Simulation summary

| formula | symmetry | method | result |
|---|---|---|---|
| Hf3Ir6Zn2Ga | Immm, no. 71 | DFT-LDA | density of states within about 0.4 eV of the Fermi energy 0.285 states/eV per atom |
| SrCaAuCu | Amm2, no. 38 | HSE06 hybrid DFT | density of states within about 0.2 eV of the Fermi energy 0.453 states/eV per atom; mean magnitude of the group velocity on the Fermi surface 5.729 10⁵ m/s |